Computed values

aqueous conversion of [Mo(C6H4O2)(OH)2(H2O)2] (octahedral, triplet, ligand bound by 2 phenolic O) to [MoO(C6H4O2)(H2O)3] (octahedral, singlet, ligand bound by 2 phenolic O), balanced by liquid water; ligand, in any protonation state: catecholate by ωB97M-V/SMD//B3LYP-D4 with 12 explicit outer waters and a learned potential's vibrations (remark: not checked against measurements; unsure by about 10 kJ/mol) => standard Gibbs energy change at 25 °C 8.0 kJ/mol